α-cristobalite SiO$_2$(101) surface with 4.9 single silanol groups per nm², band of the antisymmetric C-H stretch of CH2 bonded to C and N (one mode per cell) at the reacting site after the step O-H* + SiMe3(NEt2) → O-SiMe2(NEt2)* + CH4, slab model with a cell area of 1.6 nm² by rev-vdW-DF2 (remark: the product may have lower forms) => ⟨d⟩ of the stretching bonds 1.103 angstrom
(2×1)-reconstructed Si(100) surface with each dimer atom capped by a single H, band of the Si-H stretch of SiH bonded to three Si (3 modes per cell) at the reacting site before the step Si-H* + Hf(NEt2)4 → Si-Hf(NEt2)3* + HNEt2, slab model with a cell area of 1.2 nm² by DFT-PBEsol => ⟨d⟩ of the stretching bonds 1.506 angstrom